Simulation summary

CaSWO6 in P3, trigonal / r2SCAN meta-GGA / lowest q = 0 optical phonon frequency ν_opt (minus sign if imaginary): 114.9 cm^-1
Li2BaBiP in I4mm, tetragonal / PET-MAD-S 1.6 (machine-learned potential) / lowest q = 0 optical phonon frequency ν_opt (minus sign if imaginary): 77.44 cm^-1
ZrTi2ZnIn2 in I4/mmm, tetragonal / PET-OMat-S (machine-learned potential) / lowest q = 0 optical phonon frequency ν_opt (minus sign if imaginary): 70.23 cm^-1
HfZr2N in C2, monoclinic / DFT (PBEsol) / lowest q = 0 optical phonon frequency ν_opt (minus sign if imaginary): 84.98 cm^-1
ZrN in P-62m, hexagonal / DFT (PBEsol) / lowest q = 0 optical phonon frequency ν_opt (minus sign if imaginary): 144.1 cm^-1
Zn5S3Te2 in C2, -1.5% uniaxial strain along [010] / PET-OMat-S (machine-learned potential) / lowest q = 0 optical phonon frequency ν_opt (minus sign if imaginary): 70.40 cm^-1
Mg3Ir2RhAl3 in P-62m, hexagonal / PET-OMAD-S (machine-learned potential) / lowest q = 0 optical phonon frequency ν_opt (minus sign if imaginary): 89.38 cm^-1
NaBaAs in F-43m / PBEsol+D3(BJ) (remark: doubtful) / lowest q = 0 optical phonon frequency ν_opt (minus sign if imaginary): 143.4 cm^-1
Sr2Ir3Au in R-3m, rhombohedral / DFT (PBEsol) / lowest q = 0 optical phonon frequency ν_opt (minus sign if imaginary): 69.23 cm^-1
Ta2NiAl3 in P63/mmc / SevenNet-l3i5 (machine-learned potential) / lowest q = 0 optical phonon frequency ν_opt (minus sign if imaginary): 76.81 cm^-1
VWRhPt in Pmmm, +1.5% shear strain between [100] and [001] / DFT (PBEsol) / lowest q = 0 optical phonon frequency ν_opt (minus sign if imaginary): 111.4 cm^-1
D022 TaAl3 in I4/mmm, tetragonal, (001) in-plane biaxial strain of +2%, no out-of-plane cell relaxation / MACE-MPA-0 (machine-learned potential) / lowest q = 0 optical phonon frequency ν_opt (minus sign if imaginary): 159.5 cm^-1
Rb2AsOF5 in I4mm, tetragonal, biaxially strained by -1% in the (110) plane / DFT (PBEsol) / lowest q = 0 optical phonon frequency ν_opt (minus sign if imaginary): 49.33 cm^-1 / average high-frequency dielectric constant: 2.140 / long-wavelength index of refraction (isotropic average): 1.463
Na3AuSe2 in R-3c, rhombohedral / r2SCAN meta-GGA / lowest q = 0 optical phonon frequency ν_opt (minus sign if imaginary): 50.60 cm^-1 / average high-frequency dielectric constant: 4.420 / long-wavelength index of refraction (isotropic average): 2.102 / extraordinary minus ordinary refractive index: 0.487
YFeAl2 in Cmcm / PET-OMat-S (machine-learned potential) / lowest q = 0 optical phonon frequency ν_opt (minus sign if imaginary): 107.0 cm^-1
CrCoPt2 in P4/mmm, tetragonal / DFT (PBEsol) (remark: doubtful) / lowest q = 0 optical phonon frequency ν_opt (minus sign if imaginary): 111.3 cm^-1